DFT results

[r²SCAN] tetragonal CoTe2Zn (P-4m2, tetragonal), +1.5% equibiaxial strain in (001): largest spin moment on one atom = 2.100 μB
[r²SCAN] BaCo2Mn2O8 (C2/m): largest spin moment on one atom = 2.870 μB